Simulation summary

- InTiNb2O6 (P6_3/mcm): r2SCAN meta-GGA density 6.08 g/cm³, energy above competing phases 226 meV/atom, cohesive energy 6.15 eV/atom, states at Fermi level 0.30 per eV per atom
- Sc4AsTe3 (Cmmm): r2SCAN meta-GGA density 5.44 g/cm³, energy above competing phases 48 meV/atom, cohesive energy 4.61 eV/atom, states at Fermi level 0.55 per eV per atom
- IrGaSi6 (R-3m): r2SCAN meta-GGA density 4.81 g/cm³, energy above competing phases 71 meV/atom, cohesive energy 4.90 eV/atom, states at Fermi level 0.14 per eV per atom
- Li3MgSi4 (P4_1): r2SCAN meta-GGA density 2.05 g/cm³, energy above competing phases 86 meV/atom, cohesive energy 3.25 eV/atom, states at Fermi level 0.23 per eV per atom
- AgBS2 (Ima2): r²SCAN+rVV10 density 4.42 g/cm³, energy above competing phases -13 meV/atom, cohesive energy 4.27 eV/atom
- LaTcO5 (Cc): r2SCAN meta-GGA density 4.88 g/cm³, energy above competing phases 62 meV/atom, cohesive energy 5.75 eV/atom
- BaNb2O6 (P4mm): r2SCAN meta-GGA density 5.31 g/cm³, cohesive energy 6.59 eV/atom [experiment: BaNb2O6 (orthorhombic): density 5.44 g/cm³ (298 K)]
- Sr4Sn3O10 (I4/mmm): r2SCAN meta-GGA density 6.06 g/cm³, energy above competing phases 20 meV/atom, cohesive energy 5.20 eV/atom
- LiGeB3 (Pa-3): r2SCAN meta-GGA density 3.24 g/cm³, energy above competing phases 103 meV/atom, cohesive energy 4.92 eV/atom
- Sr3MgGe2O8 (C2/c): r2SCAN meta-GGA density 4.91 g/cm³, cohesive energy 5.39 eV/atom
- ordered In0.8Ga0.2Pb (P4/mmm): GGA-PBEsol density 9.59 g/cm³, energy above competing phases 16 meV/atom, states at Fermi level 0.51 per eV per atom
- NdCrBeB3 (Cmmm): r2SCAN meta-GGA density 5.75 g/cm³, energy above competing phases 131 meV/atom, states at Fermi level 0.07 per eV per atom